{"compound": "H_i in amorphous InGaZnO4 generated with a cooling rate of 3 K/ps", "system": "168-atom cell, configuration 1", "method": "DD-PBE0 + transition-state theory with r2SCAN prefactors", "remark": "a learned potential made the glass; the activation energy is too high, to judge by measurements; corrected for the glass's own relaxation", "log10 of the defect's diffusivity in cm²/s (charge +1, at 100 °C)": -19.5, "log10 of the defect's diffusivity in cm²/s (charge +1, at 200 °C)": -15.5, "log10 of the defect's diffusivity in cm²/s (charge +1, at 300 °C)": -12.9, "log10 of the defect's diffusivity in cm²/s (charge +1, at 400 °C)": -11.0}